formula, symmetry, method, polycrystalline shear modulus in the Voigt-Reuss-Hill approximation [GPa], modulus of elasticity (Hill average) [GPa], stiffness matrix element C11 [GPa], stiffness matrix element C12 [GPa], stiffness matrix element C13 [GPa], stiffness matrix element C33 [GPa]
rhombohedral indium gallium aluminum oxide (InGaAl2O6), "R3, No. 146", SevenNet-l3i5+D3(BJ) (machine-learned potential), 96.98, 251.1, 369.8, 167.3, 113.1, 322.1